{"formula": "Nb3Mo", "sg": "No. 123", "case": "V_Mo^{0}, 32-atom host supercell, Mo-rich regime", "xc": "r2SCAN-L", "remark": "doubtful: it includes the strain energy of another functional's geometry", "defect formation enthalpy ΔH_f [eV]": 3.0}
{"formula": "Co3GaAl3", "sg": "No. 166", "case": "Ga_Co^{0}, 28-atom supercell, elemental reference states", "xc": "r²SCAN", "remark": "doubtful", "defect formation enthalpy ΔH_f [eV]": 1.9}